Computed values

When ZrO$_{2}$ (polar orthorhombic Pca2₁) doped with Sc on 6.25% of the cation sublattice and charge-balanced by vacancies on 1.56% of O sites (film constrained in plane to the (111) net of the polar phase, biaxially strained by 0%, own lowest-energy orientation, alloy modeled by one Zr$_{30}$Sc$_{2}$O$_{63}$ SQS) is calculated with r2SCAN+rVV10, the effective coordination number of Sc is 6.2, the mean bond length of scandium atoms is 2.138 Å, the effective coordination number of Zr is 6.7, the mean bond length of zirconium atoms is 2.143 Å, the effective coordination number of O is 3.4 and the mean bond length of oxygen atoms is 2.142 Å.